| Formula | Space group | System | Method | Density of states N(E) averaged over approximately E_F ± 0.2 eV [states/eV per atom] |
|---|---|---|---|---|
| TiTe | P4/nmm | sheet, 3 layers | HSE06+D3(BJ) | 0.461 |